- Ca4Mg3Ga in P4/mmm: r2SCAN meta-GGA ε′(633 nm) -8.0, imaginary dielectric function ε_2(633 nm) 9.9
- Y3Ru2Si3 in Cmcm: r2SCAN meta-GGA ε″ (interband, 0.5 eV) 18, ε″ (interband, 0.75 eV) 23, ε″ (interband, 1 eV) 32, ε″ (interband, 1.25 eV) 28, ε″ (interband, 1.5 eV) 20, ε″ (interband, 2 eV) 13
- monoclinic Na2ZnInF8 in P2/m: r2SCAN meta-GGA mean atomic volume 13 Å³/atom
- tetragonal Ni12AlGe3 in P4/mmm: r2SCAN meta-GGA Drude plasma energy ħΩ_p 1.89 eV, rms band velocity at the Fermi level 1.63 ×10⁵ m/s, ρλ 27.8 ×10⁻¹⁶ Ω m², minimum plasma energy ħω_p 1.63 eV, max. plasma freq. 2.00 eV, resistivity scaling figure of merit ρλ for the best axis 24.4 ×10⁻¹⁶ Ω m²
- monoclinic C16H18O4 in P2_1/c: r²SCAN+rVV10 energy above the convex hull 195 meV/atom, crystal binding energy relative to isolated atoms 4.88 eV per atom, density 1.39 g cm⁻³
- hexagonal ScZnGa in P6_3/mmc: r2SCAN meta-GGA (remark: metallic, and in good metals electrons carry most of the heat) bulk-to-shear modulus ratio 1.34, longitudinal speed of sound 5.60 km s⁻¹, shear wave velocity 3.43 km s⁻¹, average elastic wave velocity v_m 3.79 km s⁻¹, Debye temperature T_D 436 K, minimum lattice contribution to the thermal conductivity 1.0 W/(m·K)
- rhombohedral ScWF6 in R-3: r²SCAN+U m_e* (DOS) 25 m_0, N_c at 300 K 3e+21 cm⁻³, gap to the next-higher conduction band in the same spin channel 0.00 eV, hole density-of-states effective mass 34 m_0, effective DOS N_v (T = 300 K) 5.1e+21 cm⁻³, energy separation to the next valence band of the same spin 0.05 eV
- hexagonal Sc4GeN3 in P6_3/mmc: r2SCAN meta-GGA Sc 3d electron count per atom (filled states) 1.6, Sc 3d-band center vs. E_F (occupied states) -3.43 eV, Ge 4s electron count per atom (filled states) 1.5, Ge 4s-band center vs. E_F (occupied states) -8.46 eV, Ge 4p electron count per atom (filled states) 3.0, Ge 4p-band center vs. E_F (occupied states) -2.63 eV
- hexagonal TbAuSn in P6_3mc: r2SCAN meta-GGA absorption cross section per particle volume (C_abs/V) for a small sphere immersed in water, 400 to 700 nm 11 μm²/μm³, absorption cross section per particle volume (C_abs/V) for a small sphere immersed in water, 700 to 1350 nm 2.5 μm²/μm³
- C26H24CuF2N4O8 in P-1: r²SCAN+rVV10 shifted to the HSE06 gap long-wavelength index of refraction 1.69, ion-clamped dielectric constant 2.84, refractive index at 589 nm 1.72, zero-frequency electronic birefringence Δn(0) 0.308, birefringence at 589 nm 0.336, constringence 32
- Cu2OF2 in Fddd: HSE06 hybrid DFT magnitude of the largest Cu magnetic moment within atomic spheres 0.76 μB, magnitude of the largest F magnetic moment within atomic spheres 0.11 μB
- tetragonal RaFe2CmO5 in P4/mmm: r²SCAN+U total magnetic moment 0.00 μB per formula unit
- orthorhombic BaNi2Ge2 in Cmcm: r2SCAN meta-GGA electric field gradient V_zz at Ba -13.0 ×10²¹ V/m², EFG asymmetry parameter η at the Ba site 0.76, magnitude of C_Q(Ba) 74.5 MHz, maximum barium nuclear quadrupole resonance (NQR) frequency 40.6 MHz, electric field gradient V_zz at Ni 3.04 ×10²¹ V/m², EFG asymmetry parameter η at the Ni site 0.22
- cubic CrMn2Co in Fm-3m: r²SCAN+SOC spin-only magnetisation 1.15 T
- orthorhombic Co2RhPt3 in Cmmm: r2SCAN meta-GGA magnitude of m_s(Rh) with SOC 0.95 μB, magnitude of m_s(Pt) with SOC 0.41 μB, net spin magnetic moment including spin–orbit interaction 6.32 μB per formula unit
- monoclinic PuV3O9 in C2/c: r²SCAN+U magnetic moment at the Pu site 4.30 μB
- monoclinic Rb3La2ErSe6 in C2/m: r²SCAN+rVV10 m_h* (∥ a) 0.73 m_0, hole effective mass along [010] 0.74 m_0, m_h* (⊥ ab plane) 3.6 m_0
- CrF3 in R-3c: r²SCAN+U Cr 3d electron count per atom (filled states) 3.8, occupied Cr 3d band center relative to the valence band maximum -1.96 eV, F 2p electron count per atom (filled states) 5.6, occupied F 2p band center relative to the valence band maximum -3.66 eV
- hexagonal Hf3Zr3CoGa2 in P-62m: r2SCAN meta-GGA electronic DOS at the Fermi energy 1.04 per eV per atom
- monoclinic SrInGa in C2/m: r2SCAN meta-GGA heat of formation -0.6 eV per atom
- BaCa3Te4 in P63/mmc: r²SCAN+rVV10 electric field gradient V_zz at Ba -7.88 ×10²¹ V/m², EFG asymmetry parameter η at the Ba site 0.00, magnitude of C_Q(Ba) 44.9 MHz, maximum barium nuclear quadrupole resonance (NQR) frequency 22.5 MHz
- tetragonal NdPuZn2Sb2O2 in P4mm: r2SCAN meta-GGA (remark: 4f levels left out) computed bandgap 0.3 eV
- tetragonal Ir2VAl in P4/mmm: r2SCAN meta-GGA DOS at E_F with SOC 0.39 per eV per atom, E_coh (SOC) 6.05 eV per atom
- monoclinic AuSbOSe in P2_1: r²SCAN+SOC spin-splitting energy ΔE (VB) 21 meV, valence-band linear Rashba/Dresselhaus spin-splitting coefficient 0.24 eV Å, conduction band spin-splitting energy 24 meV, coefficient α of the linear-in-k spin splitting in the conduction band 0.19 eV Å